{"formula": "Ag2SnF7", "sg": "C2/c, #15", "xc": "DFT (r2SCAN)", "electron band mass [m0]": 7.40}
{"formula": "NaHgAuSe2", "sg": "Pccm, #49", "xc": "r2SCAN+rVV10", "electron band mass [m0]": 0.36}
{"formula": "Pb4Ti3TeO13", "sg": "R3m, #160", "xc": "DFT (r2SCAN)", "electron band mass [m0]": 0.35}
{"formula": "NaPuCl4", "sg": "P4/mmm, #123", "xc": "r2SCAN+rVV10", "electron band mass [m0]": 14.00}
{"formula": "KGeNbO5", "sg": "C2/c, #15", "xc": "DFT (r2SCAN)", "electron band mass [m0]": 1.20}
{"formula": "BiGa(SeO3)3", "sg": "P212121, #19", "xc": "DFT (r2SCAN)", "electron band mass [m0]": 3.30}
{"formula": "Fr2InGaCl6", "sg": "Fm-3m, #225", "xc": "r2SCAN+rVV10", "electron band mass [m0]": 0.36}
{"formula": "NaCa3IrO6", "sg": "R-3c", "xc": "DFT (r2SCAN)", "electron band mass [m0]": 6.50}